Calculated properties

Task: estimate the r²SCAN-D4//ωB97X-D3(BJ) result for gaseous GaCl2(OtBu) (name: (tert-butoxo)dichlorogallium) (remark: not checked against measurements).
Answer: vertical ionization energy 9.89 eV, adiabatic ionization potential 9.22 eV, vertical electron affinity (VEA) 0.20 eV, electron affinity (adiabatic) 1.58 eV and negative-ion vertical detachment energy 3.04 eV

Q: What does RPBE//rev-vdW-DF2 give for scission of CH3CH(CH2)NCHCNC(CH2)CH3* into CH3CH(CH2)NCHCNC(CH2)CH2* and H* on the (100) face of the δ phase of Ni2Si terminated by Ni (axes b < a < c) (remark: not checked against measurements)?
A: The energy of reaction with all species adsorbed separately is 0.39 eV.

Task: estimate the r²SCAN + Landauer transport result for Sn substituting for Mo at the (112)[1-10] symmetric tilt grain boundary in C11b MoSi2 (1.22 solute atoms per nm²) (remark: this method missed its lab check on pure metals' clean boundaries; may not be converged; sensitive to the cell, as the crystal has few channels).
Answer: ΔRA relative to the clean boundary -5.2 fΩ m², resistance–area product (RA) 9.64 fΩ m², mean reflection coefficient for electrons 55.6 % and Landauer conductance per unit cross-sectional area 0.05765 ×10¹⁵ S/m²

Task: estimate the r²SCAN-D4//ωB97X-D3(BJ) result for the gas-phase dissociative electron attachment e⁻ + ZnH(NH2) → Zn(NH2) + H⁻ (remark: not checked against measurements).
Answer: thermochemical reaction threshold ΔE(0 K) 2.72 eV

Task: estimate the DFT-HSE06 result for nitrogen at an interstitial site in PZT 50/50 (R3m) (remark: the guest may have taken a host atom's site).
Answer: shortest N–Ti separation, defect charge -3 1.84 Å

Task: estimate the DFT-HSE06 result for a complex of a carbon self-interstitial and hydrogen at an interstitial site in 4H-silicon carbide (4H polytype, charge 0, spin 1/2, about Cs symmetry, nucleus: C with 1 C at 1.40 Å and 2 Si at 1.77 to 1.78 Å, part of the defect and with the most spin).
Answer: smallest-magnitude principal value of the ¹³C hyperfine tensor -9.20 MHz, principal ¹³C hyperfine coupling constant of intermediate magnitude -10.1 MHz, largest-magnitude principal value of the ¹³C hyperfine tensor 156 MHz and core polarisation term of the ¹³C isotropic HFCC -63.6 MHz

Q: What does HSE06-D3(BJ)//r²SCAN+rVV10 give for the reaction Br* + H* → HBr(g) (recombinative desorption) at two neighbouring rebonded atoms at a step's foot (Si-Br and Si-H) on otherwise H-covered Si(001)-2×1 with rebonded SB steps (4.73 nm² cell) (remark: r2SCAN+rVV10 missed its lab check on barriers; no saddle was found)?
A: The ΔE‡ is 3.28 eV.

Task: estimate the DFT-PBEsol result for an isolated Ni adatom on single-layer WSe2 (non-reacted adsorption configuration) (remark: the same calculation in r2SCAN+rVV10 missed its lab check).
Answer: atomic binding energy to the surface, referenced to the atom in vacuum (positive if bound) 3.39 eV

Task: estimate the HSE06 on r²SCAN geometries result for a Zn atom (bonded to 4 O at 1.90 to 2.06 Å) in amorphous InGaZnO4 with a low mass density of 5.53 g cm⁻³ (undefected host, quenched structure no. 2) (remark: such values missed their lab check; a learned potential made the glass).
Answer: nuclear quadrupole coupling constant C_Q of ⁶⁷Zn -26.8 MHz

Q: What does DFT-r2SCAN give for the antiphase boundary on (110) in gallium antimonide (F-43m) (2% biaxial tensile strain in the plane) (remark: not checked against measurements)?
A: The planar fault energy is 182 mJ/m².

Task: estimate the PBEsol on rescaled r²SCAN geometries result for Cl trapped at a vacancy of Al in Ru2Al3 (I4/mmm) (energetically preferred site on the Al sublattice) (remark: not checked against measurements).
Answer: base-10 logarithm of the number of vacancies per host atom needed to bind half of the chlorine atoms at 100 °C -64.2, base-10 logarithm of the number of vacancies per host atom needed to bind half of the chlorine atoms at 400 °C -35.9 and base-10 logarithm of the number of vacancies per host atom needed to bind half of the chlorine atoms at 800 °C -22.7

Q: What does HSE06 on r²SCAN geometries give for an O atom (bonded to 2 In and 2 Ga; to 1 In and 2 Ga without the defect; 2.60 Å from the defect) at interstitial H (charge +1; as a hydroxyl; nearest metals In at 2.6 Å, Ga at 2.8 Å, In at 2.8 Å, Ga at 3.0 Å and Ga at 3.0 Å) in amorphous In-Ga-O with In:Ga = 1:1 (remark: such values missed their lab check; a learned potential made the glass)?
A: The ¹⁷O quadrupolar coupling constant C_Q is 4.12 MHz.